| crystal | symmetry | method | result |
|---|---|---|---|
| PbInO<sub>2</sub>Cl (100) | I4mm, #107 | band alignment in G0W0 (on r2SCAN's bands) | ionization energy (G0W0) 6.53 eV; G0W0 electron affinity of the most stable surface 4.40 eV |
| Be<sub>4</sub>TeSe<sub>3</sub> (110) | I-42m, #121 | band alignment in G0W0 (on r2SCAN's bands) | ionization energy (G0W0) 7.02 eV |